formula; symmetry; method; remark; softest optical mode frequency at q = 0 (negative if unstable) [cm^-1]
Fe-Co-Pt compound Fe2CoPt; Cmcm; EAM (force field); -; 78.66
Cd2SeTe; R-3m; PET-MAD-S 1.6 (machine-learned potential); -; 36.27
MnGa2GeO6; P-6m2; PET-OMat-S (machine-learned potential); -; 66.02
Mn3Co3GaSi (manganese cobalt gallium silicide); P4mm; SevenNet-l3i5 (machine-learned potential); doubtful: it relaxed to a cell whose proportions differ from the given one's by over 8%; 126.2